First-principles data

Cl₃Cu₃H₆O₆Y (No. 164) was studied in hybrid DFT (HSE06) (remark: not the ground state), where its calculated ε(lowest unoccupied) − ε(highest occupied) equals 3.700 eV and its max. atomic spin moment ms equals 0.778 μ_B.
Within DFT-PBEsol, neutral Ta_{Sn} in Ta-Fe-Sn compound Ta₂Fe₃Sn (No. 194) (36-atom cell, from the pure elements) is found to have a defect formation enthalpy ΔHf of -0.2 eV.
double perovskite CoLa₂O₆Pt was studied in hybrid DFT (HSE06) (remark: doubtful), where its harmonic average of the effective mass of holes over crystal directions equals 2.422 m_0.
Neutral Va_{V} (site 2 of 3) in V₃W₃N₄ (vanadium tungsten nitride) (No. 99) (40-atom cell) was studied in DFT (r2SCAN), where its mean outward relaxation of the nearest neighbours around the defect equals 0.056 angstrom and its max. displacement of host atoms equals 0.105 angstrom.
the Hf-Al compound Hf₄Al₃ (No. 65) was studied in rev-vdW-DF2, where its D(E) averaged from about 0.4 eV below to about 0.4 eV above EF equals 0.506 states/eV per atom.
The (100) surface plane of Ta-Mo compound TaMo₃ (No. 129) (9.5 Å film) was studied in EAM (force field), where its surface energy σ equals 2.5 J/m2.
Within DFT-PBEsol, Ga_{Al} (next to 4 Al and 8 Ti) in Ti-Ta-Al compound Ti₃TaAl₄ (No. 123) (1 in 16) is found to have a D(E) averaged from about 0.4 eV below to about 0.4 eV above EF of 0.776 states/eV per atom.
RbK5As2 (P3m1) was studied in DFT (r2SCAN), where its cell length a equals 5.816 angstrom, its unit-cell edge length c equals 10.40 angstrom, its mass per unit volume equals 2.348 g/cm3, its mean nearest-neighbour distance equals 3.400 angstrom and its shortest interatomic contact equals 3.358 angstrom.
BaCoO₈Te₂ (No. 12) was studied in DFT (r2SCAN), where its volume per atom equals 16 Å³/atom.
Within DFT (r2SCAN), the (100) surface plane of HfPd₂Si₂ (hafnium palladium silicide) (No. 139) (7.8 Å film) is found to have a D(E) averaged from about 0.2 eV below to about 0.2 eV above EF of 0.577 states/eV per atom.
Within DFT (r2SCAN), the (110) surface plane of Mg-Zn-Ga compound Mg₂Zn₃Ga₄ (No. 69) (8.8 Å film) (remark: doubtful: the cells may differ in a second way, such as a distortion that only some of them made, so their differences needn't come from the stated change) is found to have a WF of 4.0 eV.
Mn_{Ge} (site 1 of 2) in Pd₂Ge (palladium germanide) (No. 157) (1 in 9) was studied in r²SCAN+rVV10, where its D(E) averaged from about 0.4 eV below to about 0.4 eV above EF equals 0.292 states/eV per atom, its spin polarization P close to the Fermi level equals 7.28 %, its net spin magnetic moment per cell equals 4.843 μ_B and its max. atomic spin moment ms equals 4.205 μ_B.